Calculated properties

We ran rev-vdW-DF2 on the reaction Al(acac)(CH3)2* → Al(acac)(CH3)* + CH3* on Pt(111) (acac: acetylacetonate) (remark: this method missed its lab check; a bond is so stretched that an adsorbate may be little more than its pieces) and found that its barrier height from the adsorbed reactant to the transition state is 0.27 eV.
We ran r²SCAN on P-4m2 Si$_3$Ge with 3.8×10²⁰ Bi atoms/cm³ occupying 1.04% of the Si positions (ordered alloy, periodic array of neutral dopants, site beside 2 Si and 2 Ge, at the undoped r2SCAN lattice, a competing form, moved to the site beside 4 Si, site symmetry -42m) (remark: not checked against measurements) and found that its energy relative to the preferred form with site symmetry mm2 is 0.14 eV, its average bond length around Bi is 2.624 angstrom and its distance of Bi from the ideal lattice position is 0.00 angstrom.